Simulation summary

With r2SCAN meta-GGA, we obtain for Mg2PbSnSe4 [Pmm2] a mean atomic volume of 24.8 A^3/atom. With SevenNet-0 (machine-learned potential), we obtain for trigonal RhK₂O₂F [P-3m1] a mean atomic volume of 14.7 A^3/atom. Calculations on orthorhombic Au₂BaSi [Pmmn] with r2SCAN meta-GGA yield a formation energy of -0.49 eV per atom. Calculations on rhombohedral IrLiSe₂ [R-3m] with revPBE0 yield a calculated smallest valence-to-conduction band gap at the same k-point of 2.604 eV. With DFT (PBEsol), we obtain for hexagonal AlCsSi [P-6m2] (remark: without LO-TO splitting) a maximum zone-center phonon frequency (no LO-TO splitting) of 430 cm^-1. Calculations on rhombohedral Pt₂Zr₂GeSi [R3m] with r2SCAN meta-GGA yield a lowest zone-centre optic mode frequency (negative when imaginary) of 83.01 cm^-1, an average ε_∞ of 15.29 and an orientationally averaged refractive index in the long-wavelength limit of 3.910. With DFT (PBEsol), we obtain for tetragonal Zn₂AsBr [P-4m2] (constrained to the Zn₂PBr lattice) a mean NN distance of 2.393 Å and an average of the 4 shortest interatomic distances from the As site of 2.323 Å. With r2SCAN meta-GGA, we obtain for monoclinic Pt₆Fe₃Sc₂Zr [C2/m] a formation energy of -0.83 eV per atom. Calculations on hexagonal SiSn [P6₃mc] ((0001) plane strained biaxially by -0.5%) with DSH yield a calculated electronic band gap of 0.94 eV. With HSE06 hybrid DFT, we obtain for monoclinic PbSn₂Si [C2/m] a formation energy of 0.25 eV per atom. With HSE06 hybrid DFT, we obtain for trigonal In₃Cu₂ [P-3m1] (constrained to the Ni₂In₃ lattice) a calculated electronic band gap of 0.00 eV. With WC, we obtain for cubic AuSr₂P [Fm-3m] an electron effective mass m* of 0.13 mₑ. With DFT (PBEsol), we obtain for tetragonal In₂SeCl₄ [I4/mmm] an elastic Debye temperature θ_D of 140.0 K. Calculations on rhombohedral Zn₂HgCdS₄ [R3m] (-3% [11-20] uniaxial strain) with HSE06 hybrid DFT yield a lowest zone-centre optic mode frequency (negative when imaginary) of 28.68 cm^-1. With r2SCAN meta-GGA, we obtain for tetragonal Fe₂TaZr [P4/mmm] (remark: without LO-TO splitting) a maximum zone-center phonon frequency (no LO-TO splitting) of 238 cm^-1. Calculations on NaAgF4 [I4/mcm] with DFT (PBEsol) yield a formation energy of -1.70 eV per atom.